First-principles data

| Formula | Space group | System | Theory | Result | expt. |
|---|---|---|---|---|---|
| stishovite (silica) | P4₂/mnm, tetragonal | (100) face, 10.6 Å slab | MS2 | electron affinity χ 3.8 eV | SiO2 (amorphous): electron affinity = 0.9 eV (300 K, approximate) |
| MoWGeSi₃ | P4mm, tetragonal | Pb atom occupying a Mo lattice site (Pb_{Mo}), sublattice concentration 1/4 | DFT-LDA | substitution energy 7.3 eV | - |